Calculated properties

bilayer of WSSe (Se-W-S from the bottom) on MoSSe (Se-Mo-S from the bottom) in AbA BaB stacking, sites lettered from the bottom, anions in capitals, strained to a common lattice by LDA (remark: not checked against measurements) → valence band edge E_v relative to the vacuum above the top surface -5.932 eV, vacuum-aligned CBM (top-side vacuum reference) -5.098 eV
stack of MoSe2, MoSe2 and WSe2 (bottom to top) in AbA CaC BcB stacking, sites lettered from the bottom, anions in capitals, strained to a common lattice by r²SCAN+rVV10 (remark: not checked against measurements) → valence-band maximum (VBM) at Γ vs. vacuum above the slab -5.170 eV, VBM weight on layer 1 from the bottom 21 %, VBM weight on layer 2 from the bottom 55 %, VBM weight on layer 3 from the bottom 24 %, vacuum-aligned CBM at fractional position 0.56 along Γ→K (top-side vacuum reference) -3.928 eV, layer-resolved CBM weight (layer 1, numbered bottom to top) 31 %
4-layer stack of H-MoTe2 in AbA BcB CaC AcA stacking, sites lettered from the bottom, anions in capitals by HSE06 on r²SCAN+rVV10 geometries (remark: not checked against measurements) → valence-band maximum (VBM) at Γ vs. vacuum above the slab -5.167 eV, VBM weight on layer 1 from the bottom 2 %, VBM weight on layer 2 from the bottom 23 %, VBM weight on layer 3 from the bottom 54 %, VBM weight on layer 4 from the bottom 21 %, vacuum-aligned CBM at fractional position 0.60 along Γ→K (top-side vacuum reference) -3.831 eV
parallel bilayer of CdI2-type PbCl2 on InSe in AbbA CaB stacking, sites lettered from the bottom, anions in capitals, strained to a common lattice by rev-vdW-DF2 (remark: not checked against measurements) → valence band edge E_v relative to the vacuum above the top surface -6.026 eV, vacuum-aligned CBM (top-side vacuum reference) -4.819 eV
a 5-layer stack of WSe2 in AbA CaC AcA BaB AbA stacking, sites lettered from the bottom, anions in capitals by rev-vdW-DF2 with spin-orbit coupling (remark: not checked against measurements) → E_v(K) vs. top-surface vacuum level -4.979 eV, VBM weight on layer 1 from the bottom 99 %, VBM weight on layer 2 from the bottom 1 %, VBM weight on layer 3 from the bottom 0.00 %, VBM weight on layer 4 from the bottom 0.00 %, VBM weight on layer 5 from the bottom 0.00 %
5-layer stack of MoS2 in AbA CaC AcA BaB AbA stacking, sites lettered from the bottom, anions in capitals by HSE06 on r²SCAN+rVV10 geometries (remark: not checked against measurements) → valence-band maximum (VBM) at Γ vs. vacuum above the slab -5.719 eV, VBM weight on layer 1 from the bottom 10 %, VBM weight on layer 2 from the bottom 34 %, VBM weight on layer 3 from the bottom 36 %, VBM weight on layer 4 from the bottom 17 %, VBM weight on layer 5 from the bottom 2 %
6L-MoSe2 in the AbA–BcB–CaC–AbA–BcB–CaC stacking configuration, sites lettered from the bottom, anions in capitals by r²SCAN+rVV10 (remark: not checked against measurements) → valence-band maximum (VBM) at Γ vs. vacuum above the slab -5.301 eV, VBM weight on layer 1 from the bottom 0.00 %, VBM weight on layer 2 from the bottom 1 %, VBM weight on layer 3 from the bottom 7 %, VBM weight on layer 4 from the bottom 28 %, VBM weight on layer 5 from the bottom 46 %
a parallel bilayer of WS2 in AbA BcB stacking, under a vertical pressure of 2 GPa, sites lettered from the bottom, anions in capitals by HSE06 on r²SCAN+rVV10 geometries (remark: not checked against measurements) → valence-band maximum (VBM) at Γ vs. vacuum above the slab -5.633 eV, VBM weight on layer 1 from the bottom 46 %, VBM weight on layer 2 from the bottom 54 %, E_CBM at K w.r.t. the vacuum above the top surface -3.905 eV, layer-resolved CBM weight (layer 1, numbered bottom to top) 100 %, layer-resolved CBM weight (layer 2, numbered bottom to top) 0.00 %
4-layer stack of MoSi2N4 in AbBcBbA BcCaCcB AbBcBbA BcCaCcB stacking, sites lettered from the bottom, anions in capitals by HSE06 on r²SCAN+rVV10 geometries (remark: not checked against measurements) → valence-band maximum (VBM) at Γ vs. vacuum above the slab -5.713 eV, VBM weight on layer 1 from the bottom 10 %, VBM weight on layer 2 from the bottom 10 %, VBM weight on layer 3 from the bottom 74 %, VBM weight on layer 4 from the bottom 5 %, E_CBM at K w.r.t. the vacuum above the top surface -3.494 eV
double-layer α-In2Se3 with an AcBbA lower layer (4-fold side up) and a BcCaB upper layer (4-fold side down), at +4% biaxial strain, sites lettered from the bottom, anions in capitals by rev-vdW-DF2 (remark: not checked against measurements) → valence band edge E_v relative to the vacuum above the top surface -6.626 eV, vacuum-aligned CBM (top-side vacuum reference) -6.265 eV
AbC AcB-stacked antiparallel bilayer SnSe2, under a vertical pressure of 2 GPa, sites lettered from the bottom, anions in capitals by HSE06 on r²SCAN+rVV10 geometries (remark: not checked against measurements) → E_v relative to the top-surface vacuum level (maximum at k = 0.29 × ΓM from Γ) -6.469 eV, VBM weight on layer 1 from the bottom 58 %, VBM weight on layer 2 from the bottom 42 %, E_CBM(M) − E_vac (top side) -5.154 eV, layer-resolved CBM weight (layer 1, numbered bottom to top) 34 %, layer-resolved CBM weight (layer 2, numbered bottom to top) 66 %
Ga2S3 monolayer in the α-In2Se3 structural family, at +4% biaxial strain, relaxed from a polar start, fourfold metal below and sixfold above by PBEsol with spin-orbit coupling (remark: not checked against measurements) → E_v relative to the top-surface vacuum level (maximum at k = 0.40 × ΓM from Γ) -7.000 eV, CBM energy at the Γ point referenced to the top-surface vacuum level -5.624 eV
parallel bilayer of boron phosphide on WS2 in AbA Bc stacking, sites lettered from the bottom, anions in capitals, strained to a common lattice by r²SCAN+rVV10 (remark: not checked against measurements) → E_v(K) vs. top-surface vacuum level -5.318 eV, VBM weight on layer 1 from the bottom 2 %, VBM weight on layer 2 from the bottom 98 %, E_CBM at K w.r.t. the vacuum above the top surface -4.290 eV, layer-resolved CBM weight (layer 1, numbered bottom to top) 6 %, layer-resolved CBM weight (layer 2, numbered bottom to top) 94 %
5-layer stack of BN in Ab Ca Bc Cb Ba stacking, sites lettered from the bottom, anions in capitals by rev-vdW-DF2 with spin-orbit coupling (remark: not checked against measurements) → valence-band maximum (VBM) energy referenced to the upper vacuum level, at a fraction 0.93 of the path from Γ to K -5.924 eV, VBM weight on layer 1 from the bottom 0.00 %, VBM weight on layer 2 from the bottom 4 %, VBM weight on layer 3 from the bottom 44 %, VBM weight on layer 4 from the bottom 47 %, VBM weight on layer 5 from the bottom 5 %
stack of MoS2, WS2 and WS2 (bottom to top) in AbA CaC BcB stacking, sites lettered from the bottom, anions in capitals, strained to a common lattice by optB86b-vdW (remark: not checked against measurements) → valence band edge E_v relative to the vacuum above the top surface -5.363 eV, vacuum-aligned CBM (top-side vacuum reference) -4.231 eV
monolayer ZrS2 on monolayer GaSe in antiparallel AbbA CbA stacking, sites lettered from the bottom, anions in capitals, strained to a common lattice by HSE06 on r²SCAN+rVV10 geometries (remark: not checked against measurements) → valence-band maximum (VBM) energy referenced to the upper vacuum level, at a fraction 0.17 of the path from Γ to K -6.288 eV, VBM weight on layer 1 from the bottom 91 %, VBM weight on layer 2 from the bottom 9 %, E_CBM(M) − E_vac (top side) -5.051 eV, layer-resolved CBM weight (layer 1, numbered bottom to top) 1 %, layer-resolved CBM weight (layer 2, numbered bottom to top) 99 %